r2SCAN+rVV10 predicts that an inhibitor layer of acetylacetone (enol) (bound by Hacac → C5H7O2* + ½ H2) on bare (100) face of TiN (grafting density 0.6 molecules/nm², 1.78 nm² simulation cell) (remark: its electronic state is in doubt) has a van der Waals surface coverage of 0.19, a diameter of the largest gap in the layer of 10.5 angstrom and an average height of each molecule's highest atom above the surface of 4.6 angstrom.

r2SCAN+rVV10 predicts that an inhibitor layer of acetone (bound by acetone → C3H5O* + ½ H2) on W (110), bare (grafting density 0.7 molecules/nm², 1.48 nm² simulation cell) has a van der Waals surface coverage of 0.17, a diameter of the largest gap in the layer of 9.3 angstrom and an average height of each molecule's highest atom above the surface of 4.1 angstrom.

r2SCAN+rVV10 gives a full inhibitor layer of (dimethylamino)trimethylsilane (bound by SiMe3(NMe2) → SiC3H9* + C2H6N*, opening a bond of the surface) on amorphous Si₃N₄ surface with 4.3 F atoms and 4.3 NH groups per nm² (grafting density 0.9 molecules/nm², 1.16 nm² simulation cell) (remark: another form might fill its gaps; one patch of a glass that a learned potential made; the slab has a lower form; this layer may not form) a van der Waals surface coverage of 0.42, a diameter of the largest gap in the layer of 6.5 angstrom and an average height of each molecule's highest atom above the surface of 4.2 angstrom.

r2SCAN+rVV10 gives a full inhibitor layer of (dimethylamino)trimethylsilane (bound by SiMe3(NMe2) → SiC4H12N* + CH3*) on bare amorphous Al2O3 (1.11 nm² cell, 0.9 molecules per nm²) (remark: one more molecule would fit; one patch of a glass that a learned potential made) a van der Waals surface coverage of 0.50, a diameter of the largest gap in the layer of 5.5 angstrom and an average height of each molecule's highest atom above the surface of 4.0 angstrom.

r2SCAN+rVV10 gives a full inhibitor layer of butyl(dimethylamino)dimethylsilane (bound by SiMe2(nBu)(NMe2) + H* → SiC6H15* + C2H7N) on model SiOCH: methylated a-SiO₂, 2.8 Si-CH₃ nm⁻², 1.4 OH nm⁻² (grafting density 0.7 molecules/nm², 1.45 nm² simulation cell) (remark: another form might fill its gaps; one patch of a glass that a learned potential made; the slab may have a lower form) a van der Waals surface coverage of 0.32, a diameter of the largest gap in the layer of 7.3 angstrom and an average height of each molecule's highest atom above the surface of 3.4 angstrom.

r2SCAN+rVV10 predicts that an inhibitor layer of methoxytrimethylsilane (bound by SiMe3(OMe) → SiC4H11O* + ½ H2) on Ru (0001), bare (grafting density 0.6 molecules/nm², 1.57 nm² simulation cell) has a van der Waals surface coverage of 0.23, a diameter of the largest gap in the layer of 8.5 angstrom and an average height of each molecule's highest atom above the surface of 5.3 angstrom.

r2SCAN+rVV10 predicts that an inhibitor layer of 2,2,6,6-tetramethyl-3,5-heptanedione (enol) (bound by Hthd → C11H19O2* + ½ H2) on Cu (111), bare (grafting density 0.7 molecules/nm², 1.48 nm² simulation cell) has a van der Waals surface coverage of 0.37, a diameter of the largest gap in the layer of 7.9 angstrom and an average height of each molecule's highest atom above the surface of 5.7 angstrom.

r2SCAN+rVV10 gives a full inhibitor layer of diethyl disulfide (bound by Et2S2 → Et2S2*) on non-crystalline HfO₂ with 6.7 surface OH groups per square nanometer (grafting density 0.8 molecules/nm², 1.19 nm² simulation cell) (remark: one more molecule would fit; one patch of a glass that a learned potential made; this layer may not form) a van der Waals surface coverage of 0.33, a diameter of the largest gap in the layer of 7.5 angstrom and an average height of each molecule's highest atom above the surface of 2.8 angstrom.